First-principles data

the gas-phase reaction Sn(NEt2)4 + H2O → Sn(NEt2)3(OH) + HNEt2 was studied in transition-state theory on ωB97M(2)//PBE0-D3(BJ) (remark: not checked against measurements; the barrier from the reactants' complex may be much higher), where its common logarithm of the pseudo-unimolecular rate constant in s⁻¹ at 200 °C with the co-reactant at 100 Pa equals 0.9, its common logarithm of the pseudo-unimolecular rate constant in s⁻¹ at 300 °C with the co-reactant at 100 Pa equals 1.1 and its common logarithm of the pseudo-unimolecular rate constant in s⁻¹ at 400 °C with the co-reactant at 100 Pa equals 1.2. Within HSE06 ΔSCF, a Si atom (bonded to 3 O at 1.62 to 1.68 Å and 1 C at 1.85 Å; 2.6 Å from the defect's centre; 0.9 Å into the amorphous SiO2 from the interface at the C face (000-1) of 4H-SiC) at an O vacancy (charge -1; spin moment 1 μB; 1.7 Å into the amorphous SiO2 from the interface at the C face (000-1) of 4H-SiC) in a stack of SiO₂/4H-SiC stack with (0001) and (000-1) interfaces (remark: atoms' shifts narrowly missed their lab check; one small model of the interface; the mean of any spin-split line; the frozen core made Si's shifts 12% too large in test molecules) is found to have a Si 2p core-level shift (CLS) referenced to the same atom in the defect-free cell of -0.74 eV. Within r2SCAN on r2SCAN+rVV10 geometries, a free-standing (110) film of 8 cation layers cut from polar orthorhombic (Pca21) ZrO2 (polar axis c, bare) (remark: not checked against measurements) is found to have a surface energy γ (mean of both faces) of 1.65 J/m², a ΔE_tot w.r.t. the bulk P21/c phase of 529.5 meV per cation, a total energy of the corresponding bulk phase relative to the bulk m-phase (P21/c) of 50.0 meV per cation and a magnitude of the vacuum-level step across the film of 0.00 eV. the gas-phase dissociative ionization e⁻ + LaH(vinyl)2 → LaH(vinyl)⁺ + C2H3 + 2 e⁻ was studied in PBE0-D3(BJ)//ωB97X-D3(BJ) (remark: not checked against measurements), where its thermochemical threshold Eth(0 K) equals 8.46 eV. Within ωB97M-V/C-PCM//B3LYP-D4 with no outer waters, the aqueous equilibrium [Sr(H2O)9]²⁺ + SO4²⁻ ⇌ [Sr(SO4)(H2O)7] + 2 H2O (ligand, in any protonation state: sulfate) (remark: the same calculation in ωB97M-V/SMD missed its lab check) is found to have a log stability constant (log₁₀ K) at 25 °C of 10.1. Off-center H on Co's site in cubic cobalt monosilicide in P2₁3, cubic was studied in LAK + defect scattering theory (remark: not checked against measurements; only the initial slope, as a whole at.% may add far less; may not be converged with the cell's size), where its residual resistivity increase per at.% of defects, dilute limit equals 381 μΩ cm per at.%. rock salt ZnO with Cd on 41.7% of the cation sites (stress-free, one quasi-random Zn28Cd20O48 cell) was studied in LDA (remark: not checked against measurements), where its a-axis lattice constant equals 4.418 Å. Substitutional silicon on the gallium site (Si_Ga) in zinc-blende gallium(III) arsenide in F4̄3m, cubic (1E20 defects/cc, defect charge +1, free-carrier scattering off) was studied in r2SCAN + T-matrix and Boltzmann transport (remark: this method missed its lab check on dopants that give free carriers), where its phonon thermal conductivity at 300 K with the defect's mass mismatch but unchanged force constants equals 37.6 W m⁻¹ K⁻¹. Within r2SCAN+rVV10, TiN (100) surface, bare before adsorption, with 16.8 × 10¹⁴ Br atoms/cm² adsorbed (cell area 0.71 nm²) (remark: a rebuilt layer, which a real surface needn't reach; from a provisional projection; the slab may be too thin) is found to have an average Ti-N back-bond ICOHP before surface modification (bonds that stay intact, surface Ti that receives 1 added Br) of -3.18 eV and a mean ICOHP of the intact Ti–N back bonds after modification, for surface Ti bonded to 1 added Br of -3.93 eV. An O atom (neighbours Zn at 1.92 Å (which has 4 O), Zn at 1.94 Å (4 O), Zn at 1.95 Å (4 O), Zn at 2.14 Å (4 O); 2.42 Å from the defect) at interstitial H (charge -1; as H on metal; nearest metals Zn at 1.6 Å, Zn at 1.7 Å, Zn at 2.7 Å, Zn at 2.7 Å and Zn at 2.8 Å) in amorphous In-Zn mixed oxide with a molar In-to-Zn ratio of 1:5 was studied in HSE06 ΔSCF on r2SCAN geometries (remark: not checked against measurements; a learned potential made the glass; usually not the lowest form at this charge; without the cell's charged background, about 0.2 eV higher per unit of positive charge), where its EB(O 1s) − ⟨EB(O 1s, defect-free film)⟩ equals -0.25 eV. Within HSE06 on r2SCAN+rVV10 geometries, erbium-doped GaN, hexagonal BN-like polymorph with planarity enforced, 4.17% cation-site doping (stress-free, Ga₄₆Er₂N₄₈ SQS supercell, one configuration) (remark: not checked against measurements; 4f levels left out) is found to have a ΔE_VBM with respect to the wurtzite phase (aligned at anion sites) of 0.58 eV and a shift of the conduction band minimum from its wurtzite-phase value, referenced to the anions of -0.04 eV. Within r2SCAN+rVV10//rev-vdW-DF2, SiH₃CH₃* → CH₃* + SiH₃* on Si-terminated CoSi₂(111) (remark: the same calculation in rev-vdW-DF2 missed its lab check) is found to have an activation energy (Ea) relative to the adsorbed reactant state of 1.65 eV and an Ea,app (from the gas-phase reactant) of 1.37 eV. Within r²SCAN, an O atom (bonded to 2 Ga and 1 Zn; 3.12 Å from the defect) at interstitial H (charge +1; as a hydroxyl; nearest metals Zn at 2.4 Å, Ga at 2.6 Å, Ga at 2.6 Å, Zn at 2.8 Å and Zn at 2.8 Å) in amorphous Ga-Zn oxide (Ga:Zn = 5:1) (remark: not checked against measurements; a learned potential made the glass; without the cell's charged background, about 0.2 eV higher per unit of positive charge; with the core hole its sign may differ) is found to have an initial-state contribution to the O 1s binding energy shift from the average over O atoms in the defect-free film of -0.36 eV and an O 1s binding energy shift in the initial-state approximation, relative to the same atom without the defect of 0.10 eV. the gas-phase dissociative electron attachment e⁻ + MoCl2(OEt) → MoCl(OEt)⁻ + Cl was studied in ωB97M-V//ωB97X-D3(BJ) (remark: not checked against measurements), where its thermochemical threshold Eth(0 K) equals 2.83 eV. Within rev-vdW-DF2 on r2SCAN+rVV10 geometries, Na single atom on defective free-standing 1H-MoTe₂ monolayer with one missing Mo atom (remark: not checked against measurements; assumes that the spin changes freely) is found to have a barrier to cross the sheet from its landing position of 1.30 eV. Nb(NH₂)₂⁺ → Nb(NH₂)⁺ + NH₂ (gas phase) was studied in ωB97M-V//ωB97X-D3(BJ) (remark: not checked against measurements), where its ΔE of dissociation at 0 K equals 4.12 eV.